Calculated properties

Within PBEsol ΔSCF on r2SCAN+rVV10 geometries, an Al atom (bonded to H and 2 C, and to O of the surface) of intact adsorbed AlHMe2 on (0001)-oriented α-Al2O3 with its surface hydroxylated to 15.3 bridging OH per nm² (adsorption density 0.73 nm⁻²) (remark: its lab check passed, but had no case like this) is found to have a core-level Al 2p3/2 binding-energy shift (relative to the substrate's own line) of -0.27 eV.